First-principles data

HgMo2Te4 in R-3m by G0W0 with spin-orbit coupling -> computed band gap 1.16 eV
CrZr31O15N33 in P1 by r²SCAN (remark: the magnetic order is undecided) -> largest atomic moment 0.91 μB, magnetisation 0.01 T, lead of parallel spins over the best other order 0.0 meV per magnetic atom